Simulation summary

| compound | space group | system | functional | remark | result | experiment |
|---|---|---|---|---|---|---|
| tetragonal Cu₂MgGeTe₄ | I4̄2m | 6 GPa | vdW-DF-cx | - | theoretical minimum direct band gap 0.225 eV | - |
| SrMg2P2 | P-3m1 | - | DFT (LDA) | - | theoretical minimum direct band gap 2.048 eV | - |
| tetragonal Al₃BP₄ | P4̄m2 | in the unit cell of Ga₃BP₄ | MS2 | - | theoretical minimum direct band gap 1.400 eV | - |
| orthorhombic SnHf₂GeO₈ | C222 | - | RS-DDH | - | theoretical minimum direct band gap 5.665 eV | - |
| trigonal Hf₂N₂Se | P3̄m1 | - | hybrid DFT (HSE06) | - | theoretical minimum direct band gap 2.816 eV | - |
| rhombohedral Sc₃BiS₂Te₄ | R3m | - | r2SCAN+D3(BJ)-ATM+SOC | doubtful: the gap is so narrow that the bands may be crossed or inverted | theoretical minimum direct band gap 0.232 eV | - |
| rhombohedral InSbGeTe₄ | R3m | - | EV93 | - | theoretical minimum direct band gap 0.776 eV | - |
| rhombohedral TaRb₃SeTe₃ | R3m | - | DFT (LDA) | - | theoretical minimum direct band gap 1.323 eV | - |
| GaAlAsN | Pmc21 | - | TASK | - | theoretical minimum direct band gap 1.168 eV | - |
| CaCdZn2S4 | Amm2 | -0.75% uniaxial strain along [100] | r2SCANh | - | theoretical minimum direct band gap 2.781 eV | - |
| trigonal AlGa₅N₆ | P3m1 | - | DD-r2SCANH | - | theoretical minimum direct band gap 4.050 eV | - |
| monoclinic H₂Sn₂SOI₂ | Cm | - | DFT (r2SCAN) | - | theoretical minimum direct band gap 2.200 eV | - |
| In3GaP3Sb | R3m | +3% uniaxial strain along [1-100], other dimensions held | hybrid DFT (HSE06) | - | theoretical minimum direct band gap 0.494 eV; strain energy 8.577 meV/atom; uniaxial tensile stress (negative in compression) 3.393 GPa | - |
| cubic KCsSe | F4̄3m | - | DD-RSH-CAM | - | theoretical minimum direct band gap 4.149 eV | - |
| chalcopyrite GaCuSe₂ | - | [100] axis strained uniaxially by +0.8% | hybrid DFT (HSE06) | - | theoretical minimum direct band gap 1.347 eV; strain energy 0.235 meV/atom; uniaxial tensile stress (negative in compression) 0.428 GPa | unstrained GaCuSe2 (chalcopyrite, I-42d): band gap 1.68 eV (300 K) |
| trigonal MoW₃S₃Se₅ | P3m1 | +1% biaxial strain parallel to (0001) | HISS | - | theoretical minimum direct band gap 1.128 eV | - |
| orthorhombic SnCs₂P₂ | Ibam | - | DD-r2SCANH+SOC | - | theoretical minimum direct band gap 2.947 eV | - |
| CsRbP2F8 | C2 | on the lattice of CsRbAs2F8 | PBE0 | - | theoretical minimum direct band gap 7.048 eV | - |
| BeO | P63/m | at 3 GPa | hybrid DFT (HSE06) | - | theoretical minimum direct band gap 8.422 eV | BeO (P63mc) at ambient pressure: band gap 10.4 eV |
| tetragonal TlCuSe₂ | P4̄m2 | - | ωB97X | - | theoretical minimum direct band gap 3.442 eV | - |
| rhombohedral YRb₃Cl₆ | R3̄ | - | AM05 | - | theoretical minimum direct band gap 5.345 eV | - |
| rhombohedral SnMgSe₃ | R3̄ | - | N12-SX | - | theoretical minimum direct band gap 1.131 eV | - |
| rhombohedral Bi₂PbO₄ | R3̄m | - | DD-r2SCANH | - | theoretical minimum direct band gap 3.384 eV | - |
| hexagonal GaTlSSe | P6₃mc | +2.4% biaxial strain parallel to (0001) | TPSSh | doubtful | theoretical minimum direct band gap 0.317 eV | - |